Simulation summary

r²SCAN predicts that La<sub>5</sub>LuO<sub>9</sub> [No. 156] has an average volume per atom of 15.9 A^3/atom.
GGA-PBE predicts that ZrMoN<sub>2</sub> [No. 187] has a density of states N(E) averaged over approximately E<sub>F</sub> ± 0.2 eV of 0.513 states/eV per atom, a mean magnitude of the group velocity on the Fermi surface of 2.518 10⁵ m/s, a ħω_p (directional average) of 3.222 eV, a Drude ħω_p (ab-plane component) of 3.396 eV, a ħω_p,c of 2.844 eV and a directionally averaged resistivity–mean free path product of 14.60 10⁻¹⁶ Ω m².
PET-OMAD-S+D3(BJ) (machine-learned potential) predicts that Ba<sub>3</sub>TiO<sub>5</sub> [No. 140] has an average volume per atom of 16.7 A^3/atom.
GGA-PBE gives Fe<sub>5</sub>Co<sub>2</sub>PdNi<sub>2</sub> [No. 123] (-1.5% uniaxial strain along [001]) an average volume per atom of 12.0 A^3/atom.
r²SCAN gives Ge$_{6}$Mn$_{3}$Nb$_{3}$Y [P6mm] (-1.6% biaxial strain in the (0001) plane) a density of states N(E) averaged over approximately E<sub>F</sub> ± 0.4 eV of 0.449 states/eV per atom, a spin polarization ratio near the Fermi energy of 4.95 % and a maximum local spin moment of 2.472 μB.
r²SCAN+rVV10 predicts that WMo<sub>3</sub>S<sub>6</sub>Te<sub>2</sub> [No. 44] (-1.5% biaxial strain in the (010) plane) (remark: doubtful) has an electron effective mass m* of 0.62 m_0.
WC predicts that Li5InP [P4/mmm] has a density of states N(E) averaged over approximately E<sub>F</sub> ± 0.2 eV of 0.444 states/eV per atom.
PET-MAD-S 1.6 (machine-learned potential) gives Al<sub>3</sub>InN<sub>4</sub> [No. 215] (at 4.5 GPa) an average volume per atom of 11.3 A^3/atom.
PET-OMAD-S (machine-learned potential) predicts that TaMo [R-3m] (+4.5% biaxial strain in the (0001) plane) has a strain energy per atom of 54.74 meV per atom and an average in-plane stress (σ<sub>xx</sub> + σ<sub>yy</sub>)/2 (tensile > 0) of 12.57 GPa.
PET-OMAD-S (machine-learned potential) predicts that ZrTi<sub>3</sub>Si<sub>3</sub>Ge [No. 6] has a bulk modulus K of 138 GPa.
SevenNet-l3i5 (machine-learned potential) predicts that Zn<sub>2</sub>PF [No. 187] has an E<sub>form</sub> of -0.85 eV/atom.
GW (G₀W₀@LDA) predicts that ScAl<sub>2</sub>N<sub>3</sub> [No. 156] has a calculated band-gap energy of 4.10 eV.